Calculated properties

When Ga8SnO12F4 (C2/m, No. 12) is calculated with rev-vdW-DF2, the calculated minimum direct band gap is 2.27 eV.
We ran DFT-HSE06 on BaBe4SnO7 (P6_3mc, No. 186) and found that its calculated minimum direct band gap is 6.29 eV and its calculated band-gap energy (incl. SOC) is 6.19 eV.